{"formula": "orthorhombic GeLa₂Rh", "sg": "Amm2", "xc": "PET-OMat-S (machine-learned potential)", "VRH shear modulus G [GPa]": 15.73, "polycrystalline Young's modulus (Hill) [GPa]": 43.69, "Voigt-Reuss-Hill Poisson ratio ν_VRH": 0.389, "vL (polycrystal) [km/s]": 3.436, "shear sound speed (polycrystalline) [km/s]": 1.463, "elastic-constant Debye temperature TD [K]": 167.0}
{"formula": "rhombohedral BeCs₄P₂", "sg": "R3̄m", "xc": "MACE-MPA-0 (machine-learned potential)", "VRH shear modulus G [GPa]": 3.78, "polycrystalline Young's modulus (Hill) [GPa]": 10.45, "elastic modulus C11 [GPa]": 21.89, "elastic modulus C12 [GPa]": 13.13, "elastic modulus C13 [GPa]": 7.51, "elastic modulus C33 [GPa]": 30.78}
{"formula": "Cd6Hg2Se5Te3", "sg": "P3m1", "xc": "GGA-PBEsol", "VRH shear modulus G [GPa]": 13.78, "polycrystalline Young's modulus (Hill) [GPa]": 37.65, "elastic modulus C11 [GPa]": 66.23, "elastic modulus C12 [GPa]": 40.26, "elastic modulus C13 [GPa]": 33.01, "elastic modulus C33 [GPa]": 76.08}
{"formula": "Na3SH", "sg": "Pm-3m", "xc": "DFT-LDA", "VRH shear modulus G [GPa]": 26.91, "polycrystalline Young's modulus (Hill) [GPa]": 64.67, "elastic modulus C11 [GPa]": 77.01, "elastic modulus C12 [GPa]": 15.67, "elastic modulus C44 [GPa]": 24.66}
{"formula": "trigonal F₆LiPtRb", "sg": "P312", "xc": "SevenNet-0 (machine-learned potential)", "VRH shear modulus G [GPa]": 10.83, "polycrystalline Young's modulus (Hill) [GPa]": 28.53, "elastic modulus C11 [GPa]": 43.69, "elastic modulus C12 [GPa]": 22.82, "elastic modulus C13 [GPa]": 16.32, "elastic modulus C33 [GPa]": 37.60}
{"formula": "cubic Hf₃MoN", "sg": "Pm3̄m", "xc": "SevenNet-0 (machine-learned potential)", "VRH shear modulus G [GPa]": 42.64, "polycrystalline Young's modulus (Hill) [GPa]": 118.7, "elastic modulus C11 [GPa]": 331.1, "elastic modulus C12 [GPa]": 107.4, "elastic modulus C44 [GPa]": 19.36, "Voigt-Reuss-Hill Poisson ratio ν_VRH": 0.391}
{"formula": "BaSrAlTaO6", "sg": "F-43m", "xc": "PET-OMat-S (machine-learned potential)", "VRH shear modulus G [GPa]": 97.61, "polycrystalline Young's modulus (Hill) [GPa]": 244.4, "frequency of the highest optical mode at Γ in the computed cell [cm^-1]": 786.8, "Voigt-Reuss-Hill Poisson ratio ν_VRH": 0.252, "vL (polycrystal) [km/s]": 6.503, "shear sound speed (polycrystalline) [km/s]": 3.745}
{"formula": "orthorhombic Al₂B₄N₃P₃", "sg": "C222", "xc": "MACE-MPA-0 (machine-learned potential)", "remark": "doubtful: it relaxed to a cell whose proportions differ from the given one's by over 8%", "VRH shear modulus G [GPa]": 55.99, "polycrystalline Young's modulus (Hill) [GPa]": 148.4, "Voigt-Reuss-Hill Poisson ratio ν_VRH": 0.325, "HV (empirical estimate) [GPa]": 8.454, "vL (polycrystal) [km/s]": 8.422, "shear sound speed (polycrystalline) [km/s]": 4.288}